First-principles data

Formula  Space group  Functional  Result
C24H23BrO3  No. 1  r2SCAN+rVV10  4p-projected electron count per Br site in the occupied bands 5.1; normalized first moment of the occupied Br 4p projected density of states about the VBM -2.42 eV
KYZnCl6  No. 163  r2SCAN+rVV10 shifted to the HSE06 gap  real part of the refractive index at 589 nm with the electric field perpendicular to c 1.73; refractive index along the c axis at 589 nm 1.70